Simulation summary

TiNbMoAl (P4mm) | r2SCAN | mean atomic volume 16.4 Å³/atom
La<sub>2</sub>CrMoO<sub>8</sub> (C2), uniaxial [001] strain of +2% | SevenNet-0 (machine-learned potential) | mean atomic volume 14.0 Å³/atom
ZrScAg<sub>2</sub>Ga<sub>2</sub> (C2/m) | r2SCAN | mean atomic volume 18.4 Å³/atom
NiLi<sub>7</sub> (Fm-3m) | SevenNet-l3i5 (machine-learned potential) | mean atomic volume 16.3 Å³/atom
Be2Zn2TeS3 (Pm) | r2SCAN | mean atomic volume 18.9 Å³/atom
TiAl (P4/mmm) | PBEsol | mean atomic volume 16.4 Å³/atom
NiRhCu<sub>8</sub> (P2/m) | HSE06 | mean atomic volume 12.0 Å³/atom
V6Mo3Al2Zn (Immm) | HSE06 | mean atomic volume 13.9 Å³/atom